Calculated properties

Within vdW-DF-cx, rhombohedral CaSn2As2 (space group R-3m, No. 166) is found to have a ρ_calc of 5.50 g/cm^3, an energy relative to the most stable decomposition products of -50 meV/atom and a D(EF) of 0.08 per eV per atom.

triclinic Ag2CuPO4 (space group P1, No. 1) was studied in hybrid DFT (HSE06), where its calculated minimum direct energy gap equals 2.24 eV, its calculated band gap including spin-orbit coupling equals 1.71 eV, its ρ_calc equals 5.78 g/cm^3 and its energy relative to the most stable decomposition products equals 91 meV/atom.

Within DFT (r2SCAN), orthorhombic titanium oxybromide (space group Pmmn, No. 59) is found to have a smallest eigenvalue of the plasma frequency tensor of 0.24 eV, an intermediate principal plasma energy normalized to the largest of 0.47, a solar absorptivity of a planar surface of 61 %, a luminous transmittance in daylight (10 nm film) of 76 %, a plasmonic quality factor −ε1/ε2 at 633 nm of 0.00 and a reflectance at 633 nm of 48 %.

tetragonal Ba2O (space group P4/nmm, No. 129) was studied in DFT (r2SCAN), where its ρ_calc equals 3.86 g/cm^3, its energy relative to the most stable decomposition products equals 51 meV/atom, its cohesive energy (E_coh) equals 4.11 eV/atom and its D(EF) equals 0.35 per eV per atom.